Hf₂InC in R3m was studied in r2SCAN-L, where its density of states within about 0.2 eV of the Fermi level equals 0.236 states/eV per atom and its mean Fermi velocity equals 6.264 10⁵ m/s.
Ba4Cu in Pm-3m (on the lattice of Ba4Pt) was studied in SG4 (remark: without LO-TO splitting), where its highest zone-center phonon frequency equals 126 cm⁻¹.
2H-WS2 in P63/mmc (+2% biaxial strain in the (0001) plane) was studied in rev-vdW-DF2, where its energy relative to the unstrained cell equals 12.28 meV/atom and its mean in-plane stress, positive in tension equals 5.447 GPa.
ScBiSbInO6 in R3 (at 2 GPa) was studied in GW (G0W0 from HSE06), where its theoretical smallest direct gap equals 4.760 eV.